First-principles data

* Zn$_{2}$La$_{5}$O$_{2}$ (space group Ima2): r2SCAN+rVV10 formation energy from the elements -1.5 eV/atom
* BeTe (space group F-43m): r2SCAN magnetization M 0.0 Bohr magnetons per atom
* BiPd$_{2}$Te (space group P$\bar{6}$m2): r2SCAN+rVV10 formation energy from the elements -0.4 eV/atom
* Li2Ti6O13 (space group C2/m): r2SCANh ε$_{∞}$ 4.37, frequency of the lowest Γ-point optical mode 112 1/cm, ω$_{max}$(Γ) with LO–TO splitting 992 1/cm
* LiCr(CO3)2 (space group R-3), element: Li: harmonic phonons (r2SCAN+U, with PBEsol+U's Born charges) RMS displacement of Li along one axis at 0 K (r2SCAN+U) 0.0938 Å, RMS displacement of Li along one axis at 298 K (r2SCAN+U) 0.128 Å
* Zr3WN6 (space group Ia-3): r2SCAN formation energy from the elements -1.4 eV/atom
* In$_{2}$PdBa$_{3}$ (space group C2/c): r2SCAN mass density 5.44 g/cc, formation energy with respect to competing phases 42 meV/atom, atomisation energy per atom 3.04 eV/atom, electronic DOS g(E$_{F}$) 0.65 per eV per atom
* Ga$_{4}$GeSb$_{2}$Te (space group I$\bar{4}$2m), temperature: 600, bands: hse06, carriers: electrons, doping: 19: phonons at Γ and the response to a field (r2SCAN+rVV10) total (electronic + ionic) dielectric constant passed to AMSET 16.4, effective polar-mode energy E$_{po}$ 24 meV
* SnScH (space group Pnma), temperature: 300: Boltzmann equation in r2SCAN (remark: without scattering by electrons; metallic, and in good metals electrons carry most of the heat; the lattice part leaves out scattering by electrons, so may be too high) average κ$_{L}$ at 300 K (BTE, r2SCAN) 2.08 W/m-K, lattice thermal conductivity along the least conductive direction at 300 K (r2SCAN) 1.42 W/m-K, r2SCAN anisotropy ratio (max/min) of the lattice thermal conductivity κ$_{L}$ at 300 K 1.96
* ordered Cd$_{0.25}$Zn$_{0.75}$S (space group I$\bar{4}$2m): r2SCAN's harmonic phonons band-gap ZPR (fixed lattice, r2SCAN phonons) -97 meV, electron–phonon band gap shift at 300 K from r2SCAN phonons, excluding thermal expansion -172 meV
* Co5Ni (space group P-62m): r2SCAN bulk modulus 229 GPa
* SrAsBr (space group P4/nmm): Meep, on r2SCAN+rVV10 extinction ratio of the wire-grid polariser at a wavelength of 248 nm 15.0 dB, TM transmittance of the wire-grid polarizer at 248 nm 55 %
* Ga$_{2}$InAg$_{3}$Se$_{6}$ (space group I$\bar{4}$): DD-r2SCANH with spin-orbit coupling lowest direct band-to-band transition energy minus band gap in DD-r2SCANH 0.00 eV
* ZnEr$_{2}$Ge$_{3}$ (space group Fmmm): r2SCAN frequency shift per unit pressure of the highest Gamma-point phonon 5.91 cm⁻¹ per GPa, Grüneisen parameter γ of the highest Γ-point mode 1.32, pressure-induced shift rate of the highest-frequency Raman peak 3.84 cm⁻¹ per GPa, min. mode Gruneisen parameter at Γ (wavenumbers over 50 cm⁻¹) -1.08, B (hydrostatic compression) 63 GPa, ω$_{max}$(Γ) without LO-TO splitting 281 1/cm
* InCu$_{2}$BSe$_{4}$ (space group I$\bar{4}$2m): r2SCAN, quasi-harmonic to first order r²SCAN linear thermal expansion coefficient α$_{c}$ at 300 K 12.2 ppm/K
* ScY$_{3}$S$_{6}$ (space group Pnnm), (110) surface plane: r2SCAN surface formation energy 0.8 J m-2
* HfCs$_{4}$O$_{4}$ (space group P2$_{1}$/c), (100) surface plane: r2SCAN surface formation energy 0.2 J m-2
* Cs$_{3}$NdP$_{2}$O$_{8}$ (space group P$\bar{3}$m1): HSE06 (remark: 4f levels left out) calculated smallest valence-to-conduction band separation at the same k-point 6.46 eV, calculated band gap including spin-orbit coupling 6.35 eV
* Ag$_{5}$SbS$_{4}$ (space group Cc): HSEsol calculated bandgap 1.5 eV [expt.: Ag5SbS4 (stephanite, Cmc21): band gap = 1.6 eV]
* Au$_{2}$Pd$_{3}$Mn$_{3}$ (space group Cmmm): r2SCAN formation energy from the elements -0.4 eV/atom
* Ti$_{3}$Pb$_{2}$O$_{8}$ (space group C2/m), gap: HSE06, wavelength: 589, thickness: 500: an independent-particle absorption spectrum with spin-orbit coupling (r2SCAN, with HSE06's shift) calculated absorption onset offset E$_{onset}$ − E$_{g}$ including SOC 0.73 eV, SOC-included refractive index at a wavelength of 589 nm 2.42, birefringence at 589 nm with SOC 0.090
* Mg3As2O8 (space group I-4), temperature: 300, mass of: Mg, mass: 54.9: Boltzmann equation in PET-OMat, on a structure that the potential relaxed and DFT didn't, with Mg's mass set to 54.9 relative coherence contribution to the lattice thermal conductivity at 300 K (BTE, machine-learned potential, mass of one element modified) 22.13 %, four-phonon scattering fraction for heat-carrying phonons at 300 K (BTE, MLIP, one element's mass changed) 6.5 %, phonon MFP at 50% κ$_{L}$ accumulation at 300 K from the MLIP-based BTE with the atomic mass of one element modified 31.8 nm, phonon BTE thermal conductivity in the a direction at 300 K from an ML potential with a modified mass for one atomic species 3.11 W/m-K, κ$_{L}$ along b at 300 K (BTE, MLIP, one element's mass modified) 3.11 W/m-K, MLIP-based κ$_{ph}$ parallel to c at 300 K from the Peierls–Boltzmann equation, with one element assigned a different atomic mass 1.91 W/m-K
* AlInCu$_{2}$Se$_{2}$S$_{2}$ (space group P1): HSE06 lattice thermal conductivity along the a axis at 300 K from the Boltzmann transport equation with HSE06 5.46 W/m-K, bb component of the lattice thermal conductivity tensor at 300 K (BTE with HSE06 force constants) 5.67 W/m-K, lattice thermal conductivity along the c axis at 300 K (BTE, HSE06) 5.58 W/m-K, phonon mean free path at 50% cumulative lattice thermal conductivity at 300 K (BTE, HSE06) 191.8 nm, isotropic average of κ$_{l}$ at 300 K in the absence of isotopic disorder (HSE06 Boltzmann transport calculation) 5.56 W/m-K, four-phonon scattering fraction for heat-carrying phonons at 300 K (BTE, HSE06) 13.1 %
* PdMn$_{5}$S$_{8}$ (space group C2/m): r2SCANh average volume per atom 19 Å³/atom